{"formula": "uncovered GaAs (110) crystal face", "case": "etch step *GaF + F2(g) → *GaF-F + F (on 1 As), where F is shared with Ga (F2 splitting its F-F bond; once the site has reacted with 1 F2), simulation box with 1.35 nm² in-plane area", "xc": "r2SCAN+rVV10", "remark": "the molecule first splits at other atoms; the saddle covers only a later part of the step; charges from the smooth valence density", "atoms-in-molecules charge on the reacting gallium atom in the transition structure [e]": 1.19, "atoms-in-molecules charge on the reacting arsenic atom in the transition structure [e]": 0.18}
{"formula": "the reaction Al(C2H5)(Cp)* → Al(Cp)* + C2H5* on Al/Ru-terminated RuAl(110)", "xc": "optB88-vdW//rev-vdW-DF2", "remark": "the same calculation in rev-vdW-DF2 missed its lab check; an adsorbate's ring lies on the surface, and has nearly left its metal", "intrinsic activation energy of the surface step, from the adsorbed reactant [eV]": 0.53}
{"formula": "clean (2×2) adatom-reconstructed Si(111) surface, with rest atoms, after uptake of 3.9 Br atoms/nm²", "case": "reaction Br(g) → Br(surface), periodic surface cell, 1.53 nm² in area", "xc": "rev-vdW-DF2//r2SCAN+rVV10", "remark": "r2SCAN+rVV10 missed its lab check on metals", "integral reaction energy at this coverage, averaged from zero coverage [eV]": -3.45}
{"formula": "cubic Y2O3", "sg": "Ia-3, cubic", "case": "Ge–N complex (Ge_Y–N_O), charge +3, C1 symmetry, local vibrational mode: the 2nd highest of 2, mainly a stretch of Ge-N", "xc": "r²SCAN", "remark": "may lie within the host's longitudinal optical band", "fraction of the mode's kinetic energy localized on the defect's N atom": 0.67, "fractional contribution to the mode kinetic energy from a Ge neighbour 1.90 Å away from the N of the defect": 0.12, "mode kinetic energy fraction on O at 1.37 Å from the defect's N": 0.02, "vibration angle of the defect's N atom from a ⟨100⟩ direction [degrees]": 18}
{"formula": "cubic BeSe", "sg": "F-43m, cubic", "case": "[100] tensile deformation with full transverse and shear relaxation", "xc": "r²SCAN", "ε_trans (⊥ load, ⊥ [010]) at ε_axial = +1% [%]": -0.3, "ε_trans (⊥ load, ⊥ [010]) at ε_axial = +2.5% [%]": -0.7, "ε_trans (⊥ load, ⊥ [010]) at ε_axial = +5% [%]": -1.3, "ε_trans (⊥ load, ⊥ [010]) at ε_axial = +7.5% [%]": -1.8, "ε_trans (⊥ load, ⊥ [010]) at ε_axial = +10% [%]": -2.2, "ε_trans (⊥ load, ⊥ [010]) at ε_axial = +12.5% [%]": -2.6}
{"formula": "α-quartz SiO2(10-10) with 7.6 vicinal silanols per nm²", "case": "ordered monolayer of the aminosilane C8H21NSi (O-H* + R-SiMe2(NMe2) → O-SiMe2R* + HNMe2, R = butyl), molecular coverage 2.55 nm⁻², 2 per periodic cell", "xc": "r2SCAN+rVV10 on rev-vdW-DF2 geometries", "remark": "this kind of calculation missed its lab check; such changes were mostly too negative", "coating-induced vacuum level shift without band bending [eV]": -1.10}
{"formula": "uncovered (111) face of aluminum", "case": "band of the antisymmetric deformation of CH3 bonded to Si (6 modes per cell) at the reacting site after the step SiMe3(NMe2) → SiMe3* + NMe2*, computational cell 1.1 nm² in area", "xc": "r2SCAN+rVV10", "remark": "such values missed their lab check in r2SCAN+rVV10; the product may have lower forms", "ω_harm (intensity-weighted mean) [cm⁻¹]": 1442, "harmonic frequency with H replaced by D [cm⁻¹]": 1040}
{"formula": "initially bare Mo(211), after adsorbing 12.4 Br per nm²", "case": "0.97 nm² cell", "xc": "rev-vdW-DF2//r2SCAN+rVV10", "remark": "a rebuilt layer, which a real surface needn't reach; r2SCAN+rVV10 missed its lab check on level shifts; r2SCAN+rVV10's magnetism here may be an artefact", "work function [eV]": 5.71, "ΔΦ relative to the unmodified surface [eV]": 1.36}